The reaction AsH3(g) → AsH2* + H* (dissociative adsorption; AsH2 goes to the In atom and H to the P atom) at two top atoms that surface each other across a trough (bare In and bare P) on clean InP(110) slab (1.47 nm² cell) was studied in HSE06-D3(BJ)//r2SCAN+rVV10 (remark: not checked against measurements), where its E(pre-reaction complex) − E(surface) − E(gas-phase reactant) equals -0.80 eV and its E(product) − E(separated reactants) equals -0.90 eV.
Within r2SCAN-D4//ωB97X-D3(BJ), the gas-phase dissociative electron attachment e⁻ + ZnMe(OH) → ZnMe⁻ + OH (remark: not checked against measurements) is found to have a reaction threshold energy from thermochemistry at 0 K of 3.53 eV.
Within r2SCAN + dilute-defect thermodynamics, TiSi2 (Cmcm) (0.2 at.% excess Si) (remark: this method missed its lab check on diffusion in compounds) is found to have a sum of effective vacancy formation and migration energies for Si vacancy diffusion along b at 300 °C of 3.12 eV and a Q_eff for Si interstitial-mediated diffusion, ∥ b, 300 °C (E_f + Em) of 5.26 eV.
Within r2SCAN, an O atom (neighbours Ga at 2.10 Å (which has 5 O), In at 2.16 Å (6 O), In at 2.17 Å (6 O), In at 2.28 Å (4 O); 3.08 Å from the defect) at an O vacancy (charge +1; the missing O was bonded to 4 In; nearest metals In at 2.1 Å, In at 2.2 Å, In at 2.6 Å, In at 2.6 Å and In at 3.7 Å) in amorphous In-Ga-Zn oxide (In:Ga:Zn = 3:1:1) (remark: not checked against measurements; a learned potential made the glass; it may ionize in a larger cell; this form is never the stable one in HSE06) is found to have a Fermi contact coupling A_iso of ¹⁷O of -59.0 MHz, a smallest-magnitude principal value of the ¹⁷O hyperfine tensor of -51.3 MHz, a principal ¹⁷O HFCC (middle in magnitude) of -51.6 MHz and a ¹⁷O hyperfine coupling Azz (largest-magnitude principal value) of -73.9 MHz.